Simulation summary

β-Si₃N₄(10-10) with NH₂ and NH coverages of 4.5 and 4.5 nm⁻², etch step (*N)3SiF + HF(g) + NH3(g) → (*N)2SiF2 + *NH + NH3(g) (HF breaking the Si-N back bond, with NH3 as the proton's relay), 1.32 nm² cell by rev-vdW-DF2//r²SCAN+rVV10 (remark: not checked against measurements; a better way to the gas may need less) => desorption energy of the gas-phase product 0.43 eV
clean (001) facet of m-WO₃, etch step *W + *OH + HCl(g) → *W-Cl + H2O(g) (HCl turning OH into H2O; once the site has reacted with 1 HCl), 1.08 nm² cell by RPBE//r²SCAN+rVV10 (remark: not checked against measurements; a better way to the gas may need less) => product desorption energy 1.60 eV
bare monoclinic ZrO2(001), etch step *OH + *OH → *O + H2O(g) (H2O forming from OH and a neighbouring OH; once the site has reacted with 2 HBr), 1.07 nm² cell by r²SCAN+rVV10 (remark: not checked against measurements; the product is barely a minimum; the surface is metastable, as it has a lower form) => product desorption energy 1.29 eV
Ta(110) with 0.8 F per nm² on its terrace, etch step *TaOF + *F → TaOF2(g) (the Ta is an adatom, and takes F from the terrace), 1.23 nm² cell by r²SCAN+rVV10 (remark: not checked against measurements; its electronic state is in doubt; the open-shell product is less sure; the product is barely a minimum) => product desorption energy 4.52 eV
α-cristobalite SiO₂(101) with a surface Si-CH₃ density of 4.9 nm⁻², etch step (*O)3Si(CH3) + HF(g) + NH3(g) → (*O)2SiF(CH3) + *OH + NH3(g) (HF breaking the Si-O back bond, with NH3 as the proton's relay), 1.63 nm² cell by rev-vdW-DF2//r²SCAN+rVV10 (remark: not checked against measurements; a better way to the gas may need less) => desorption energy of the gas-phase product 0.16 eV
bare tetragonal W2N(001), of the β-Mo2N type, etch step *W + *NH2 + HF(g) → *W-F + NH3(g) (HF turning NH2 into NH3; once the site has reacted with 2 HF), 1.46 nm² cell by RPBE//r²SCAN+rVV10 (remark: not checked against measurements; a better way to the gas may need less; its electronic state is in doubt; the surface is metastable, as it has a lower form) => product desorption energy 1.30 eV
Si₀.₅Ge₀.₅(100)-(2×1), with one Cl on each dimer atom, etch step (*Si)GeCl3 + Cl(g) → *Si• + GeCl4(g) (Cl• breaking the last Ge-Si back bond, from the Ge side; once the site has reacted with 2 Cl2), at a site where one Ge atom starts bonded to Cl at 2.17, Cl at 2.17, Cl at 2.17, Si at 2.52 Å, 1.22 nm² cell by HSE06-D3(BJ)//r²SCAN+rVV10 (remark: not checked against measurements; includes the strain of a crowded layer; its electronic state is in doubt; one random arrangement of the alloy) => product desorption energy 0.42 eV
(-111) surface of monoclinic HfO₂, hydroxylated with 2.3 terminal and 2.3 bridging OH per nm², reaction O-H* + O-SiH(NMe2)2* → (O)2SiH(NMe2)* + HNMe2 (later ligand exchange; following O-H* + SiH(NMe2)3 → O-SiH(NMe2)2* + HNMe2; the grafted Si is bonded to one O of the surface), 1.31 nm² cell by HSE06-D3(BJ)//r²SCAN+rVV10 (remark: not checked against measurements; includes a rearrangement after desorption; other bonds change too; the by-product is still bonded) => desorption energy of the gas-phase product -0.18 eV
germanium (100)-(2×1) with a single hydrogen on each dimer atom, etch step (*Ge)GeBr3 + Br(g) → *Ge• + GeBr4(g) (Br• breaking the last Ge-Ge back bond; once the site has reacted with 2 HBr), 1.28 nm² cell by HSE06-D3(BJ)//r²SCAN+rVV10 (remark: not checked against measurements; a structure isn't fully relaxed; its electronic state is in doubt) => product desorption energy 0.71 eV
clean rutile SnO₂(110) surface, etch step *OH + *OH → *O + H2O(g) (H2O forming from OH and a neighbouring OH; once the site has reacted with 2 HBr), 1.29 nm² cell by rev-vdW-DF2//r²SCAN+rVV10 (remark: not checked against measurements; includes a rearrangement after desorption; sensitive to the slab's thickness) => desorption energy of the gas-phase product 0.72 eV
hydroxylated (111) surface of bixbyite-type Y₂O₃, bearing 3.1 bridging OH groups per square nanometre, reaction O-H* + O-Y(C5H5)2* → (O)2Y(C5H5)* + CpH (later ligand exchange; following O-H* + YCp3 → O-Y(C5H5)2* + CpH; the grafted Y is bonded to one O and one OH of the surface), 1.94 nm² cell by RPBE//r²SCAN+rVV10 (remark: not checked against measurements; includes a rearrangement after desorption) => desorption energy of the gaseous product -1.03 eV
bare bixbyite In2O3(111), etch step *OH + *OH → *O + H2O(g) (H2O forming from OH and a neighbouring OH; once the site has reacted with 2 HF), 1.78 nm² cell by rev-vdW-DF2//r²SCAN+rVV10 (remark: not checked against measurements; a better way to the gas may need less; the product is barely a minimum) => desorption energy of the gas-phase product 1.15 eV
Al₀.₅Ga₀.₅N(0001) that is otherwise H-covered, reaction NH2* + H* → NH3(g) (recombinative desorption) at two neighbouring top atoms (Ga-NH2 and Ga-H), H on three top atoms in four, 1.02 nm² cell by rev-vdW-DF2//r²SCAN+rVV10 (remark: not checked against measurements; one random arrangement of the alloy; the surface rearranged as it relaxed) => desorption energy of the gas-phase product 1.85 eV